Computed values

crystal & case & method & remark & result \\
\hline
threefold-coordinated N with a dangling bond (bonded to two Al and one Ga) near SiO$_{2}$/Al$_{0.25}$Ga$_{0.75}$N interfaces on polar Al$_{0.25}$Ga$_{0.75}$N faces & 0.8 Å into the Al0.25Ga0.75N from interface 2, the N face, (000-1), of Al0.25Ga0.75N against SiO2, total charge 0, reaction: N-H + H′2 → N-H′ + HH′ & RPBE & one path at one site in one model; not checked against measurements & E$_{a}$,fwd 1.40 eV; backward barrier 1.40 eV; energy of reaction (final minus initial state) 0.00 eV \\
cubic Y$_{2}$O$_{3}$ & pair made of interstitial H and an O vacancy defect, charge -1, C1 symmetry, local vibrational mode: the highest of 3 & RPBE at r2SCAN's lattice & - & harmonic wavenumber ν̃ 1113 cm-1 \\
baddeleyite-type HfO$_{2}$ & pair made of a Hf vacancy defect and a S substitutional on O, charge -1, spin 1/2, on the O site with 3 Hf at a mean 2.08 Å, about C1 symmetry, nucleus: O with 1 S at 1.61 Å and 2 Hf at 2.12 to 2.32 Å, 1.61 Å from the atom with the most spin & r2SCAN on HSE06 geometries & this charge is never the stable one & e²qQ/h for ¹⁷O -9.42 MHz; Voronoi spin population of the atom 0.099 electrons \\
a-HfO$_{2}$/a-SiO$_{2}$ stack & added O atom (bonded to 4 Hf at 2.13 to 2.39 Å; 1.7 Å into the amorphous HfO2 from the interface) at interstitial O (charge +2; 1.8 Å into the amorphous HfO2 from the interface) in a stack & HSE06 ΔSCF & atoms' shifts narrowly missed their lab check; one small model of the interface; includes a wider rearrangement of the stack; atoms move off their sites & O 1s binding energy shift relative to the average inside the defect-free amorphous HfO$_{2}$ 0.93 eV \\
clean (010) face of orthorhombic NiSi (Pnma, shortest axis b) & Zr atom (bonded to 4 N, and to Ni and Si of the surface) of intact adsorbed Zr(NEtMe)4, coverage 0.44 per nm² & r2SCAN on r2SCAN+rVV10 geometries & the thin slab distorts; the surface is metastable, as it has a lower form; partly dissociated, with a bond stretched by over 18% & Bader charge on Zr in the ground state 2.23 e; Bader charge on Zr in the core-hole state, including the charge of the hole 1.89 e; change in adsorbate Bader electron population from the ground state to the core-hole state (overestimates electron transfer) 1.05 \\
cubic SrTiO$_{3}$ (Pm-3m) doped with H on 2.08% of the O sites (1.0×10²¹ cm⁻³) & periodic array of neutral dopants, at the undoped r2SCAN lattice, no spin-orbit coupling & TASK on r2SCAN geometries & not checked against measurements & electron–dopant coupling strength (RMS matrix element × cell volume, Δk = 0.80 Å⁻¹, 0.09 eV from the CB edge) 2 eV Å³ \\
AB-type thermal ALD of MoSi$_{2}$ on silicon-terminated hexagonal MoSi$_{2}$(10-11) (A = MoOCl$_{4}$, B = Si$_{3}$H$_{8}$) & doses: 10 Pa for 2 s then 100 Pa for 10 s, with 5 s purges & a mean-field microkinetic model on r2SCAN+rVV10//rev-vdW-DF2 (worse than guessing on published processes) & this model missed its lab check; some by-products' volatility is assumed; saturation is unsure, as dense layers rebuild the surface; no growth of MoSi2; that may be false, as this functional puts deposition too far uphill; the amount may depend on the film's assumed reach & net Mo GPC at 400 °C -0.048 atoms/nm²; net Si GPC at 400 °C -0.096 atoms/nm² \\
the reactant complex of the gas-phase protolysis Ta(CH3)3Cl2 + CH3CH2OH → Ta(CH3CH2O)(CH3)3Cl + HCl & singlet & PW6B95-D3(BJ)//ωB97X-D3(BJ) & not checked against measurements & ΔH_298 with respect to the isolated reactants -31.0 kJ/mol \\